Formula	Space group	Functional	Electron effective mass m* [m_0]
olivine-type CaYbInS₄	-	r2SCAN+rVV10	11.00
Nd(SO₄)(OH) (neodymium hydroxide sulfate)	#14	r2SCAN	2.40
HgHfF₆	#148	r2SCAN	0.79
K₂SrPaSe₄	#10	r2SCAN+rVV10	6.30